formula; space group; case; functional; remark; result
reaction AlCpCl2* → AlCl2* + (Cp)* on Al-terminated D023-ZrAl3(110); -; -; RPBE//rev-vdW-DF2; this method puts whole depositions too far uphill; reaction energy (each species adsorbed separately) -0.06 eV
zincite (zinc monoxide); -; vacancy-H pair (V_Zn–H_i), M_tot = 1 μ_B at q = 0, M_tot = 0 μ_B at q = -1; hybrid DFT (HSE06); "from an extrapolated curve; such barriers missed their lab check, and real ones can be far lower"; "Marcus capture barrier (electron capture at charge 0) 0.48 eV; classical capture barrier from the configuration-coordinate curves (hole capture at charge -1) 0.01 eV; Marcus capture barrier (hole capture at charge -1) 0.00 eV"
4H-carborundum; P63mc, no. 186; O-S pair (O_C–S_C), 4H polytype, charge +1, spin 1/2, on the hexagonal site of C and the hexagonal site of C, about C1 symmetry, nucleus: S with 4 Si at 2.15 to 2.48 Å, part of the defect, 3.61 Å from the atom with the most spin; r²SCAN on HSE06 geometries; "probably depends on the cell's size; sensitive to the k-mesh"; "quadrupole coupling eQVzz/h of ³³S 8.32 MHz; net spin on the atom (in its Voronoi cell) 0.029 electrons"
subsurface interstitial S under the W(110) surface; -; 1.8 S atoms/nm², most stable site 2.15 to 4.3 Å deep; r²SCAN+rVV10 on rescaled rev-vdW-DF2 geometries; "the same calculation in rev-vdW-DF2 missed its lab check on pure metals; metastable, as a structure with a displaced host atom lies over 1 eV lower"; "absorption energy (S taken from gaseous H2S minus H2, negative if exothermic) 6.49 eV; energy relative to S on the surface 9.76 eV"
α-cristobalite SiO2(101) slab with 4.9 single Si–OH groups per square nanometer of surface; -; reaction O-H* + SiH3(NEt2) → O-SiH3* + HNEt2 (first ligand exchange), simulation cell of area 1.63 nm²; r²SCAN+rVV10; this method missed its lab check on barriers; "activation barrier (from the adsorbed state) 0.27 eV; transition-state energy (relative to the separated reactants) -0.56 eV; reverse barrier (from the adsorbed products) 0.82 eV; overall barrier (largest rise from any state to a later one, desorption included) 0.74 eV"
wurtzite-phase Al0.67Sc0.33N (0001) layer between two grounded Ta-terminated TaN (111) contacts; -; 8 cation planes thick, ordered alloy with zigzag chains of the rarer cation, rock-salt TaN strained to fit the film, abrupt single-domain model, polarized from bottom to top, with one N vacancy in the outermost layer at the bottom interface, one per 55 Å², neutral cell; RPBE on r²SCAN+rVV10 geometries; "not checked against measurements; the electrode is strained by up to 5.4%; an electrode reconstructed"; vacancy formation energy (relative to N2 at 0 K, uncorrected) 2.45 eV
monoclinic ZrO2(010) sandwiched between TiN(001) electrodes with an excess of 5.5 O atoms/nm²; -; "O atom (bonded to 2 Zr at 1.91 to 2.05 Å with an angle of 139°; 1.6 Å from the defect's centre; 2.6 Å into the monoclinic ZrO2(010) from the electrode's outer plane) at an O vacancy (4.2 Å into the monoclinic ZrO2(010) from the electrode's outer plane) in a stack"; PBEsol ΔSCF on r²SCAN geometries; "atoms' shifts narrowly missed their lab check; one small model of the interface; the shift's zero is unsure by a few tenths of an eV"; "core-level O 1s binding-energy shift (relative to the mean line 3 to 5.5 Å from the metal in the monoclinic ZrO2(010) without the defect) 0.02 eV; initial-state part of the O 1s shift (relative to the mean line 3 to 5.5 Å from the metal in the monoclinic ZrO2(010) without the defect) 0.17 eV; final-state (screening) part of the O 1s shift (relative to the mean line 3 to 5.5 Å from the metal in the monoclinic ZrO2(010) without the defect) -0.15 eV"
monoclinic HfO2; P21/c; In on Hf's site next to Si on Hf's site, charge 0, spin 1/2, about C1 symmetry, nucleus: Hf with 7 O at 2.02 to 2.33 Å, 3.54 Å from the atom with the most spin; DD-PBE0 on HSE06 geometries; "a lower, rearranged state exists; the isotropic part lacks core polarization"; "isotropic ¹⁷⁷Hf hyperfine coupling a -9.26 MHz; axial ¹⁷⁷Hf hyperfine coupling b (A∥ = a + 2b) 0.70 MHz"